Simulation summary

Compound  Case  Functional  Remark  Log10 of the forward rate constant in s⁻¹ (200 °C)  Log10 of the forward rate constant in s⁻¹ (300 °C)  Log10 of the forward rate constant in s⁻¹ (400 °C)
the reaction Ru(C6H6)(tmm)* → Ru(CH2C(CH)CH2)(C6H6)* + H* on Ru(0001) precovered with 7.5 CO per nm²  1.59 nm² cell, tmm: trimethylenemethane  harmonic transition-state theory on RPBE//rev-vdW-DF2  may be too fast, as any rise to the separated fragments isn't counted; the reactant is unbound in this method, so this means little  12.5  12.6  12.6